First-principles data

tetragonal LiCa2PSe (space group P4/mmm, tetragonal) by PBEsol -> max. Γ phonon freq. (computed cell) 717.8 cm^-1
tetragonal Pb2NiN2 (lead nickel nitride) (space group I4/mmm, tetragonal), constrained to the Ca2NiN2 lattice by SevenNet-l3i5 (machine-learned potential) -> max. Γ phonon freq. (computed cell) 569.4 cm^-1
rhombohedral KTaO3 (potassium tantalum oxide) (space group R-3, rhombohedral) by r2SCAN -> max. Γ phonon freq. (computed cell) 791.1 cm^-1
monoclinic MgVO2 (magnesium vanadium oxide) (space group C2/m, monoclinic), ε_[100] = +2%, uniaxial by MACE-MPA-0+D3(BJ) (machine-learned potential) -> max. Γ phonon freq. (computed cell) 476.5 cm^-1, strain energy 2.492 meV/atom, uniaxial stress (tension positive) 3.823 GPa
tetragonal Ag2CdGeTe4 (space group I-42m, tetragonal) by r2SCAN -> max. Γ phonon freq. (computed cell) 219.6 cm^-1
triclinic ZnIn3PSe4 (space group P1, triclinic) by HSE06 -> max. Γ phonon freq. (computed cell) 333.2 cm^-1
WSO2 (space group Cmmm) by PET-MAD-S 1.6 (machine-learned potential) -> max. Γ phonon freq. (computed cell) 911.5 cm^-1
NaSr2InI2Br4 (space group P1) by r2SCAN -> max. Γ phonon freq. (computed cell) 143.8 cm^-1, mixing enthalpy with respect to R3 NaSr2InBr6 and R3 NaSr2InI6 5.868 meV/atom